{"formula": "LaScI2Br2", "sg": "Pm, #6", "xc": "HSE06+D3(BJ)", "enthalpy of mixing ΔH_mix from the P21/m end members ScIBr and LaIBr [meV per atom]": 4.467}
{"formula": "LaSc3I4Br4", "sg": "Cm, #8", "xc": "r2SCAN+D3(BJ)", "remark": "doubtful: the cell and its end members may not have kept one structure", "enthalpy of mixing ΔH_mix from the P21/m end members ScIBr and LaIBr [meV per atom]": 24.50}